According to r2SCAN+rVV10, monoclinic C8H6CuN3 in P21/c has an effective mass of electrons of 3.20 mₑ.
At the DFT (r2SCAN) level, orthorhombic Mg5Pt2 in Ibam shows a bulk modulus K of 81 GPa.